[HSE06] Mo2SiTaW2 (space group I4/mmm): mean atomic volume = 15.4 Å^3/atom
[r2SCAN] Cu2Rb2STe (space group Amm2), under uniaxial strain of -3% in the [010] direction: mean atomic volume = 33.8 Å^3/atom
[HSE06] Br2Cl2Cs2F2Ti (space group Fmmm): mean atomic volume = 32.0 Å^3/atom
[PBEsol] TbPtAs (space group F-43m): mean atomic volume = 21.3 Å^3/atom